| Crystal | Case | Method | Remark | ¹⁷O C_Q [MHz] |
|---|---|---|---|---|
| InGaZnO$_{4}$ (amorphous, quench rate = 270 K/ps) | O atom (bonded to 1 In and 2 Ga; 3.18 Å from the defect) at an O vacancy (charge +2; the missing O was bonded to 1 In, 1 Ga and 1 Zn; nearest metals Zn at 2.0 Å, In at 2.3 Å, Ga at 2.5 Å, Zn at 3.1 Å and In at 3.3 Å) | LAK on r²SCAN geometries | such values missed their lab check; a learned potential made the glass | 3.89 |